With rev-vdW-DF2, we obtain for ordered InAs$_{0.6}$Sb$_{0.4}$ (R3m, No. 160) (remark: doubtful: it includes the strain energy of another functional's geometry) a formation energy per atom of -0.11 eV atom⁻¹.
Calculations on Sr2TlIO6 (R3) with MACE-MPA-0 (machine-learned potential) yield a formation energy per atom of -1.72 eV atom⁻¹.
With r²SCAN+D3(BJ), we obtain for dolomite-type C$_2$MgO$_6$Sr a formation energy per atom of -2.38 eV atom⁻¹.
With DFT-PBEsol, we obtain for C$_2$GeInTi$_4$ (P$\bar{6}$m2, No. 187) a formation energy per atom of -0.84 eV atom⁻¹.